DFT results

PBEsol gives Fe2CoB2 (space group Immm) a mean density of states in a window of roughly ±0.2 eV centred on EF of 0.764 states/eV per atom, a DOS spin polarization near EF of -23.53 %, a maximum spin magnetic moment on a single atom of 1.667 μ_B, a MAE (positive for easy axis) of -0.053 meV/atom, a Ku of -1.018 MJ/m³ and an orbital magnetic moment of the most magnetic element of 0.033 μ_B.

PBEsol gives Rh3IrAl4 (space group P4/mmm) (at 10 GPa) a mean density of states in a window of roughly ±0.2 eV centred on EF of 0.264 states/eV per atom.

OFR2 gives Al5Ni4 (space group I4/mmm) a mean density of states in a window of roughly ±0.2 eV centred on EF of 0.390 states/eV per atom.

r2SCAN predicts that Hf2Ti2IrCu (space group P4/mmm) (-2.4% biaxial strain in the (001) plane) has a mean density of states in a window of roughly ±0.2 eV centred on EF of 0.459 states/eV per atom, a strain energy of 13.68 meV/atom and a mean biaxial stress (tension positive) of -5.398 GPa.

SCAN gives MgLaNi2Sb2 (space group P-3m1) (constrained to the MgLaNi2As2 lattice) a mean density of states in a window of roughly ±0.2 eV centred on EF of 0.442 states/eV per atom.

TM gives Nb2CrRu (space group Fm-3m) a mean density of states in a window of roughly ±0.2 eV centred on EF of 0.436 states/eV per atom.

rev-vdW-DF2 predicts that Sc2Rh4TlAl (space group P4/mmm) has a mean density of states in a window of roughly ±0.2 eV centred on EF of 0.234 states/eV per atom.

LDA predicts that HfPd2In (space group P4/mmm) ((001) in-plane biaxial strain of +1.6%) has a mean density of states in a window of roughly ±0.2 eV centred on EF of 0.561 states/eV per atom, an average electron speed at the Fermi level of 3.673 10⁵ m/s, a strain energy of 5.494 meV/atom and a mean biaxial stress (tension positive) of 3.142 GPa.

SCAN+rVV10 predicts that Nb3FeCu (space group Fmmm) has a mean density of states in a window of roughly ±0.2 eV centred on EF of 1.096 states/eV per atom.

TPSS predicts that Ca2Ir4ZnSi3 (space group P-4m2) has a mean density of states in a window of roughly ±0.2 eV centred on EF of 0.314 states/eV per atom.

r2SCAN predicts that La2Ru2GaSi (space group P4mm) (on the lattice of La2Ru2SnSi) has a mean density of states in a window of roughly ±0.2 eV centred on EF of 0.823 states/eV per atom.

r2SCAN gives Ni2Ge (dinickel germanide) (space group P4/nmm) ((001) in-plane biaxial strain of -2%) (remark: doubtful: the average over energy may be far from the value at the Fermi level itself, and can even change the other way) a mean density of states in a window of roughly ±0.2 eV centred on EF of 0.262 states/eV per atom.

HSE06 gives ZrAgZn6 (space group P4/mmm) a mean density of states in a window of roughly ±0.2 eV centred on EF of 0.234 states/eV per atom.

r2SCAN predicts that Ni2Se (space group Cmcm) (+2% uniaxial strain along [001]) has a mean density of states in a window of roughly ±0.2 eV centred on EF of 1.042 states/eV per atom.

PBEsol predicts that CaInVF6 (space group P312) (uniaxially strained by +2% along [0001], zero transverse strain) has a mean density of states in a window of roughly ±0.2 eV centred on EF of 0.909 states/eV per atom, a DOS spin polarization near EF of 100 %, a maximum spin magnetic moment on a single atom of 1.853 μ_B, a strain energy of -0.001 meV/atom and a uniaxial stress σ (positive in tension) of 0.513 GPa.

AM05 gives CaScZn2Ge2 (space group P-3m1) a mean density of states in a window of roughly ±0.2 eV centred on EF of 0.396 states/eV per atom.

r2SCAN predicts that Hf5Al (space group P-62m) (constrained to the Ti5Al lattice) has a mean density of states in a window of roughly ±0.2 eV centred on EF of 0.529 states/eV per atom.

HSE06 predicts that TiNiCu4Al2 (space group Pmmm) ((010) in-plane biaxial strain of +1%) has a mean density of states in a window of roughly ±0.2 eV centred on EF of 0.402 states/eV per atom.

rVV10 predicts that Ba3BiAs4 (space group Immm) (+2.25% uniaxial strain along [001], other dimensions held) (remark: doubtful) has a mean density of states in a window of roughly ±0.2 eV centred on EF of 0.412 states/eV per atom.

LDA predicts that Mg6Pd2AlGa (space group Pmm2) (-1% uniaxial strain along [010]) has a mean density of states in a window of roughly ±0.2 eV centred on EF of 0.369 states/eV per atom.

PBEsol predicts that Zr2VMnGe2 (space group P-4m2) (remark: doubtful) has a mean density of states in a window of roughly ±0.2 eV centred on EF of 0.556 states/eV per atom, a DOS spin polarization near EF of 13.10 %, a maximum spin magnetic moment on a single atom of 1.952 μ_B, a MAE (positive for easy axis) of 0.012 meV/atom, a Ku of 0.122 MJ/m³ and an orbital magnetic moment of the most magnetic element of 0.019 μ_B.

PBEsol gives RuRhCo2Al4 (space group I4/mmm) a mean density of states in a window of roughly ±0.2 eV centred on EF of 0.282 states/eV per atom, a GH of 127.3 GPa, a VRH Young's modulus of 316.1 GPa, a second-order elastic constant C11 of 376.4 GPa, a second-order elastic constant C12 of 105.1 GPa and a second-order elastic constant C13 of 126.9 GPa.

SCAN gives Cs3RuO4 (space group I4/mmm) a mean density of states in a window of roughly ±0.2 eV centred on EF of 0.647 states/eV per atom, a DOS spin polarization near EF of 100 % and a maximum spin magnetic moment on a single atom of 0.650 μ_B.

r2SCAN predicts that In5PSb4 (space group R3m) has a mean density of states in a window of roughly ±0.2 eV centred on EF of 0.038 states/eV per atom.

LAK predicts that TaPd (space group P4/nmm) (+2% uniaxial strain parallel to [100]) has a mean density of states in a window of roughly ±0.2 eV centred on EF of 0.480 states/eV per atom and an average electron speed at the Fermi level of 4.853 10⁵ m/s.

PBEsol gives VZr2TaSi4 (space group Pmmm) (pressurized to 12 GPa) a mean density of states in a window of roughly ±0.2 eV centred on EF of 0.464 states/eV per atom.

PBEsol gives SrBa3Au4 (space group P3m1) a mean density of states in a window of roughly ±0.2 eV centred on EF of 0.646 states/eV per atom, a GH of 7.97 GPa, a VRH Young's modulus of 21.32 GPa, a second-order elastic constant C11 of 57.54 GPa, a second-order elastic constant C12 of 37.82 GPa and a second-order elastic constant C13 of 7.87 GPa.

r2SCAN gives Mn2Fe2Pt3 (space group Cm) (constrained to the Mn2Fe2Co3 lattice) a mean density of states in a window of roughly ±0.2 eV centred on EF of 0.739 states/eV per atom, a DOS spin polarization near EF of 9.49 % and a maximum spin magnetic moment on a single atom of 3.274 μ_B.

PBEsol gives MoAs2 (molybdenum diarsenide) (space group C2/m) ((010) in-plane biaxial strain of +1%) a mean density of states in a window of roughly ±0.2 eV centred on EF of 0.363 states/eV per atom, a strain energy of 3.545 meV/atom and a mean biaxial stress (tension positive) of 3.400 GPa.

rVV10+U gives Ca2LaIr (space group Cmcm) a mean density of states in a window of roughly ±0.2 eV centred on EF of 0.594 states/eV per atom.

PBEsol gives ScHfMn4 (space group P4/mmm) (constrained to the ScTiMn4 lattice) a mean density of states in a window of roughly ±0.2 eV centred on EF of 1.280 states/eV per atom and a maximum spin magnetic moment on a single atom of 0.000 μ_B.

PBEsol predicts that Ni5GaP (space group P4/mmm) (+0.8% biaxial strain in the (100) plane) has a mean density of states in a window of roughly ±0.2 eV centred on EF of 0.182 states/eV per atom, a strain energy of 1.372 meV/atom and a mean biaxial stress (tension positive) of 2.401 GPa.